Computed values

TMS-functionalized α-cristobalite SiO<sub>2</sub>(101) with 2.4 O-TMS and 2.4 OH per nm², O atom (bonded to C and Si of the surface; accepting an H bond from O) of reacted atomic O (turned into CH3O (with CH3 from the slab, on Si)), coverage 0.61 × 10¹⁴ cm⁻² / HSE06 ΔSCF on r2SCAN+rVV10 geometries (remark: not checked against measurements; one of several forms of this termination; other products may be lower) / O 1s CLS relative to O coordinated to 2 H in an isolated H<sub>2</sub>O molecule: -2.57 eV
underdense amorphous InGaZnO<sub>4</sub> of density 5.53 g/cm³, O atom (bonded to 1 Ga and 2 Zn; 3.81 Å from the defect) at an O vacancy (charge 0; the missing O was bonded to 1 In, 2 Ga and 1 Zn; nearest metals Zn at 1.5 Å, Ga at 1.7 Å, Ga at 2.3 Å, In at 2.4 Å and Ga at 3.7 Å) / LAK on r2SCAN geometries (remark: such values missed their lab check; a learned potential made the glass; the sign means little, as η is near 1) / nuclear quadrupole coupling constant C_Q of ¹⁷O: -3.48 MHz
coincidence interface of Si-terminated CoSi2(111) with Ta-terminated WC-type TaN(0001), periodic interface cell with 7:12 surface cells, 10.9° between the lattices, TaN strain -2.2% × -2.2% / DFT (r2SCAN) (remark: not checked against measurements; an idealized interface) / work of separation on the CoSi<sub>2</sub> side of the interface, with the CoSi<sub>2</sub> interfacial layer left behind: 2.96 J m-2
gaseous AsBr3, name: arsenic tribromide / CCSD(T)//ωB97X-D3(BJ) / IP_vert: 10.06 eV
clean RuAl(110) surface, N atom (in C6H18N3Si; bonded to 2 C and Si; N-C 1.42 to 1.46 Å, N-Si 1.81 Å) of reacted SiH(NMe2)3 (split into C6H18N3Si (on Ru) and H (on Ru)), coverage 1.00 × 10¹⁴ cm⁻² / RPBE ΔSCF on r2SCAN+rVV10 geometries (remark: its lab check passed, but had no case like this; other products may be lower) / nitrogen 1s electron binding energy below the Fermi level after calibration against a single experimental peak: 398.15 eV
Si<sub>0.5</sub>Ge<sub>0.5</sub>(100)-(2×1):H surface (one H on each dimer atom) with 13.1 O per nm² then adsorbed, 1.23 nm² slab cell / rev-vdW-DF2//r2SCAN+rVV10 (remark: a rebuilt layer, which a real surface needn't reach; one random arrangement of the alloy; r2SCAN+rVV10 missed its lab check on level shifts) / vacuum-level shift ΔE<sub>vac</sub> from the unmodified surface, with the slab-interior potential as reference: 0.23 eV
the reaction Ir(EtCp)(cod)* + O* → Ir(cyclo[CCH2CH2CHCHCH2CH2CH])(EtCp)* + OH* on Ir(111), cod: 1,5-cyclooctadiene / r2SCAN+rVV10//rev-vdW-DF2 (remark: the same calculation in rev-vdW-DF2 missed its lab check; a lower path, on which other bonds change too, may exist) / reaction barrier referenced to the separately adsorbed reactants: 0.94 eV
EtOH adsorbed on hydroxylated monoclinic HfO2(-111), with 2.3 terminal OH, 2.3 bridging OH and 2.3 H2O per nm², coverage 0.76 per nm², intact / RPBE-D3//r2SCAN+rVV10 (remark: not checked against measurements) / adsorption energy (negative if bound): -0.96 eV
CCH<sub>2</sub>CH<sub>2</sub>CO(ads) → CCHCH<sub>2</sub>CO(ads) + H(ads) on the Ru(0001) surface / rev-vdW-DF2 / C-H separation at the saddle point for the dissociating bond: 1.62 Å / rigid-slab imaginary frequency at the first-order saddle point, given as a positive number: 824 cm⁻¹ / net charge on the adsorbate at the saddle point (Bader partitioning): -0.98 e / zero-point energy correction to the forward activation energy: -0.17 eV
gaseous AlC6Cl2H11O in the saturated vapor over solid Al2(C6H11O)2Cl4 (C6H11O has SMILES [O-]C1CCCCC1), P-1 molecular crystal with 1 formula unit in the primitive unit cell / r2SCAN+rVV10//rev-vdW-DF2 (remark: the same calculation in rev-vdW-DF2 missed its lab check on differences between like compounds; melting and decomposition are ignored) / amount fraction at the temperature at which the equilibrium vapour pressure is 1 Torr: 8.8e-12
SiF2N(CH3)2 adsorbed on Ru/Si-terminated CsCl-type RuSi(110) / optB88-vdW//rev-vdW-DF2 (remark: the same calculation in rev-vdW-DF2 missed its lab check) / formation energy relative to CH<sub>4</sub>(g), NH<sub>3</sub>(g), SiH<sub>4</sub>(g), HF(g) and H<sub>2</sub>(g): -2.94 eV
Sn_3 cluster on hydroxylated α-Al<sub>2</sub>O<sub>3</sub>(0001) with 15.3 bridging OH groups per nm², lowest-lying isomer found, unreacted with the support / r2SCAN+rVV10 (remark: this method missed its lab check; may include a change of the surface itself; the flat form isn't level) / E<sub>b</sub> = [n E<sub>adatom</sub>/slab − E<sub>cluster</sub>/slab − (n − 1) E<sub>slab</sub>]/n: 0.85 eV / energy required to detach a single atom from the cluster onto the bare surface as an isolated adatom: 1.14 eV / E<sub>b</sub> = (E<sub>slab</sub> + n E<sub>atom</sub> − E<sub>cluster</sub>/slab)/n: 2.22 eV
beta-trisilicon tetranitride (P6<sub>3</sub>/m, no. 176), zirconium at the silicon position (Zr<sub>Si</sub>), charge -1, spin 1/2, about Cs symmetry, nucleus: Zr with 5 N at 2.02 to 2.70 Å, part of the defect and with the most spin / hybrid DFT (HSE06) (remark: not checked against measurements) / e²qQ/h (⁹¹Zr): -42.2 MHz / EFG asymmetry (V<sub>xx</sub> − V<sub>yy</sub>)/V<sub>zz</sub>: 0.63
CH<sub>3</sub>CH<sub>2</sub>CH<sub>3</sub> adsorbed on the Cu (111) facet / r2SCAN+rVV10//rev-vdW-DF2 (remark: the same calculation in rev-vdW-DF2 missed its lab check) / adsorption energy E<sub>ads</sub> (negative = bound): -0.40 eV / energy of formation from CH<sub>4</sub>(g) and H<sub>2</sub>(g): 1.10 eV
Cl substituting for Mo at the coincidence interface of tetragonal MoSi2(110) with N-terminated wurtzite AlN(000-1), areal solute density 1/0.71 nm⁻², commensurate 4:9 surface cells, θ = 0.1°, ε(AlN) = -2.8%, -3.1% / DFT (PBEsol) (remark: not checked against measurements; an idealized interface, with no sites tried inside the AlN) / energy of the solute at its most stable segregation site minus that on a substitutional site in bulk MoSi<sub>2</sub>: -3.90 eV
an isolated pair of neutral Hg and Bi atoms, lowest electronic state found, positive if the Bi end is positive / scalar-relativistic r2SCAN / dipole moment at a separation of 1.6 Å: -0.49 D / dipole moment at a separation of 1.8 Å: -0.93 D / dipole moment at a separation of 2 Å: -1.26 D / dipole moment at a separation of 2.2 Å: -1.54 D / dipole moment at a separation of 2.4 Å: 0.73 D / dipole moment at a separation of 2.6 Å: 0.56 D
the reaction H2O* + F* → HF* + OH* on Mo(110) / RPBE//rev-vdW-DF2 (remark: not checked against measurements) / reaction energy E<sub>rxn</sub>, non-interacting separate adsorbates: 0.29 eV
CaNi4B (P6/mmm), r2SCAN structure / DFT (PBEsol) / resistivity–mean free path product for transport along a, constant-λ approximation: 17.0 ×10⁻¹⁶ Ω m² / product of bulk resistivity and electron mean free path for current along c, with constant mean free path: 17.4 ×10⁻¹⁶ Ω m² / ρ·λ (constant-MFP model, with ρ taken as 3/Tr σ): 17.1 ×10⁻¹⁶ Ω m²
Rh(110) substrate with a pseudomorphic Zn coating / RPBE (remark: the same calculation in r2SCAN+rVV10 missed its lab check on wetting) / per-atom energy of deposited monolayer 1 relative to the unstrained bulk metal (negative if the film wets the substrate): -1.24 eV / energy per atom to add ML 2, referenced to strain-free bulk metal: 0.00 eV / energy per atom to add ML 3, referenced to strain-free bulk metal: -0.10 eV / energy per unit area to cover the bare substrate with one monolayer taken from the bulk metal: -1.88 J m-2 / average energy per atom to desorb the whole first monolayer as free atoms: 1.98 eV / energy per film atom to move the first monolayer from on top of the substrate to just below its top layer: 0.58 eV
Si(100)-2×1:Cl, with a single Cl on every dimer atom, reaction GeCl4 → GeCl3* + Cl* (opening one of the surface's Si-Si bonds), 1.18 nm² surface unit cell, gas-phase pressure of 10 Pa / transition-state theory on rev-vdW-DF2//r2SCAN+rVV10 (remark: this method missed its lab check on sticking probabilities; a higher saddle may lie on the way; its electronic state is in doubt; the saddle covers only part of the step) / Arrhenius E<sub>a</sub> of the reaction from the adsorbed state at 250 °C: 1.90 eV / log10[k(250 °C)/s⁻¹] for the adsorbed precursor state reacting: -6.1 / log10(k_−1/s⁻¹) for the reverse step at 250 °C: 8.3 / lg(r<sub>f</sub> / s⁻¹) per site, reverse reaction excluded, T = 250 °C: -16.2
4H-SiC (P63mc), interstitial Mo, net spin 2 μB at charge +2 and 1 μB at charge +1 / HISS (remark: the spin is unsure; the carrier changes its orbital on the way; such barriers missed their lab check, and real ones can be far lower) / activation barrier for capture of a hole at charge +1, Marcus model: 0.54 eV
gallium mononitride, pair made of aluminum at the gallium position and an interstitial fluorine atom (Al<sub>Ga</sub>–F<sub>i</sub>), energetically preferred configuration in each charge state / hybrid DFT (HSE06) (remark: not checked against measurements) / relaxation volume in charge state -1 with the Fermi level at the valence band maximum: 6.1 Å³ / relaxation volume at charge -1, Fermi level at the bottom of the conduction band: 0.0 Å³ / slope of defect formation energy vs. (001) biaxial tensile strain, charge state -1, Fermi level at VBM: -84 meV/% / strain derivative of the defect formation energy for uniaxial stress along [100] (tensile strain positive), charge state -1, E<sub>F</sub> at the VBM, minimum over defect orientations: -39 meV/% / strain coefficient of the formation energy (tension positive) for uniaxial loading along [100] with free lateral relaxation, most positive over orientations, charge -1, Fermi level at E<sub>V</sub>: -23 meV/%
isolated Y⁰–Tl⁰ atom pair, best candidate found for the electronic ground state / scalar-relativistic r2SCAN / energy gap between the two lowest electronic configurations found at 1.6 Å: 0.09 eV / energy gap between the two lowest electronic configurations found at 1.8 Å: 0.24 eV / energy gap between the two lowest electronic configurations found at 2 Å: 0.24 eV / energy gap between the two lowest electronic configurations found at 2.2 Å: 0.05 eV / energy gap between the two lowest electronic configurations found at 2.4 Å: 0.26 eV / energy gap between the two lowest electronic configurations found at 2.6 Å: 0.34 eV
electron-attachment-induced cleavage of vapor-phase MoCl<sub>4</sub>(OH) into neutral MoCl<sub>3</sub>(OH) and the atomic chlorine anion / ωB97M-V//ωB97X-D3(BJ) (remark: not checked against measurements) / thermochemical reaction threshold ΔE(0 K): -1.51 eV